DFT results

r2SCANh run on inverse spinel magnesium orthotitanate [Imma], neutral Mg vacancy (V_Mg) (4-fold site), 28-atom supercell finished: calculated widest gap near the Fermi level = 1.821 eV, calculated gap between filled and empty levels = 0.000 eV, net spin moment of the cell = 2 μB, largest spin moment on one atom = 0.510 μB